Simulation summary

Within LDA on r2SCAN+rVV10 geometries, substitutional Al on the Hf site with a paired O vacancy at the 180° domain boundary on the (010) plane in polar Pca2₁ Hf0.5Zr0.5O2 (tetragonal distortion in antiphase across a Pbca-like boundary, polar layers not offset, cation planes alternating along the c axis, net charge +1, pair at nonpolar parent coordinates (0, 0, 0) and (0.25, -0.25, 0.25), O site of coordination number 3, 53 Å² of boundary per pair, boundary motion with O traversing the cation plane) (remark: not checked against measurements; a lower path may be missing; uncorrected for its images' field, which can attract the wall) is found to have an easier-direction activation barrier for a domain-wall step across the defect of 0.819 eV, a ΔE‡ of the domain-wall step through the defect, harder direction of 0.973 eV, an overall energy barrier for the domain wall to pass the defect, easier direction of 1.015 eV and a maximum cumulative energy rise as the domain wall passes the defect, harder direction of 1.016 eV.

Al on the Ga site at the 180° domain boundary on the (21-30) plane in wurtzite GaN (IDB* inversion domain boundary, kinks every 2½ unit cells, wall step by motion of these kinks, defect charge 0, 1 defect per 87 Å² of wall) was studied in PBEsol on r2SCAN+rVV10 geometries (remark: not checked against measurements), where its easier-direction activation barrier for a domain-wall step across the defect equals 1.195 eV, its ΔE‡ of the domain-wall step through the defect, harder direction equals 1.196 eV, its overall energy barrier for the domain wall to pass the defect, easier direction equals 1.195 eV, its maximum cumulative energy rise as the domain wall passes the defect, harder direction equals 1.196 eV and its domain-wall motion barrier without the defect, for the same wall area equals 1.095 eV.

Mg on the Al site at the 180° domain boundary on the (21-30) plane in wurtzite AlN (IDB*, 1 kink/2½ cells, kinks shift with the DW step, ε_biaxial = +4% ⊥ polar axis, q = -1, 1 defect/83 Å² of DW) was studied in r2SCAN+rVV10 (remark: not checked against measurements; uncorrected for its images' field, which can attract the wall), where its easier-direction activation barrier for a domain-wall step across the defect equals 0.538 eV, its ΔE‡ of the domain-wall step through the defect, harder direction equals 0.542 eV, its overall energy barrier for the domain wall to pass the defect, easier direction equals 0.789 eV and its maximum cumulative energy rise as the domain wall passes the defect, harder direction equals 0.845 eV.

Within HSE06 on r2SCAN+rVV10 geometries, a nitrogen vacancy located in the (10-10) 180° domain wall of wurtzite-structure GaN (IDB* boundary (zigzag), defect carrying charge +3, sheet density of one defect per 99 Å², wall translated with a flat profile) (remark: not checked against measurements; uncorrected for its images' field, which can attract the wall) is found to have an easier-direction activation barrier for a domain-wall step across the defect of 2.322 eV, a ΔE‡ of the domain-wall step through the defect, harder direction of 3.153 eV, an overall energy barrier for the domain wall to pass the defect, easier direction of 3.900 eV and a maximum cumulative energy rise as the domain wall passes the defect, harder direction of 3.956 eV.

Ce on the Al site at the 180° domain boundary on the (10-10) plane in wurtzite AlN (IDB* boundary (zigzag), defect carrying charge +1, sheet density of one defect per 93 Å², wall translated with a flat profile) was studied in LDA on r2SCAN+rVV10 geometries (remark: not checked against measurements; uncorrected for its images' field, which can attract the wall), where its easier-direction activation barrier for a domain-wall step across the defect equals 2.720 eV, its ΔE‡ of the domain-wall step through the defect, harder direction equals 2.861 eV, its overall energy barrier for the domain wall to pass the defect, easier direction equals 3.088 eV and its maximum cumulative energy rise as the domain wall passes the defect, harder direction equals 3.127 eV.

Al_Zr at the 180° domain wall on (010) in polar orthorhombic ZrO2 (space group Pca2_1) (DW type: locally Pbca with tetragonal pattern inverted and no polar-layer offset, charge: -1, defect position in nonpolar parent cell: (0, 0, 0), DW area per defect: 54 Å², DW motion: O through the cation plane) was studied in r2SCAN+rVV10 (remark: not checked against measurements; uncorrected for its images' field, which can attract the wall), where its easier-direction activation barrier for a domain-wall step across the defect equals 0.503 eV, its ΔE‡ of the domain-wall step through the defect, harder direction equals 0.745 eV, its overall energy barrier for the domain wall to pass the defect, easier direction equals 0.885 eV and its maximum cumulative energy rise as the domain wall passes the defect, harder direction equals 0.892 eV.

Ca on the Ga site at the 180° domain boundary on the (21-30) plane in wurtzite GaN (IDB* inversion domain boundary, kinks every 2½ unit cells, wall step by motion of these kinks, defect charge -1, 1 defect per 87 Å² of wall) was studied in r2SCAN+rVV10 (remark: not checked against measurements; uncorrected for its images' field, which can attract the wall), where its easier-direction activation barrier for a domain-wall step across the defect equals 0.873 eV, its ΔE‡ of the domain-wall step through the defect, harder direction equals 0.889 eV, its overall energy barrier for the domain wall to pass the defect, easier direction equals 1.390 eV and its maximum cumulative energy rise as the domain wall passes the defect, harder direction equals 1.475 eV.

Within HSE06 on r2SCAN+rVV10 geometries, Yb in place of Al at the 180° domain wall on (10-10) in wurtzite AlN (the zigzag inversion boundary IDB*, charge 0, one defect per 185 Å² of wall, wall moving held flat) (remark: not checked against measurements) is found to have an easier-direction activation barrier for a domain-wall step across the defect of 5.892 eV, a ΔE‡ of the domain-wall step through the defect, harder direction of 6.043 eV, an overall energy barrier for the domain wall to pass the defect, easier direction of 6.019 eV, a maximum cumulative energy rise as the domain wall passes the defect, harder direction of 6.043 eV and a domain-wall motion barrier without the defect, for the same wall area of 5.947 eV.